Calculated properties

amorphous C66B34 at 2.006 g/cm³ by r²SCAN+rVV10 (remark: a learned potential made the glass; this method failed its lab check; its conductivities tend to be low) -> κAF at 600 K 2.35 W/(m·K)